First-principles data

TaRhTe₃S, nanosheet
functional: DFT-PBE
work function: 4.34 eV

(100)-oriented Ni₂GeSi surface [P2₁], film thickness 4.6 Å
functional: DFT-PBEsol
work function: 4.65 eV

(001)-oriented C54-TiSi₂ surface, film thickness 8.6 Å
functional: DFT (LDA)
work function: 3.90 eV
experimental value: TiSi2 (Fddd): work function = 3.95 eV

(110)-oriented Rh₂CdSn surface [Fm3̄m], film thickness 4.5 Å
functional: DFT-PBEsol
work function: 4.61 eV

YTaSe₆ [Pm], nanosheet, number of layers: 1
functional: DFT-r2SCAN
remark: doubtful
work function: 5.70 eV

TiCrO4 [Cmmm], (100) surface, 9.6 Å film
functional: DFT-PBEsol
work function: 6.30 eV

(010)-oriented CoPtSi₂ surface [Pmc2₁], film thickness 5.9 Å
functional: DFT-PBEsol
work function: 4.79 eV

MoPtNi [Imm2], (100) surface, 4.0 Å film
functional: DFT-r2SCAN
work function: 4.87 eV